wurtzite CoO(0001) with 5.7 bridging OH per nm² (a model of cobalt's native oxide), trimethoxy(propyl)silane adsorbed, 1.40 nm² cell, gas at 10 Pa by transition-state theory on optB88-vdW//r2SCAN+rVV10 (remark: not checked against measurements; includes a rearrangement of the surface; this method nearly closes the oxide's gap) -> log₁₀ of the equilibrium fractional surface coverage of the undissociated molecule at 250 °C, reactions excluded -5.3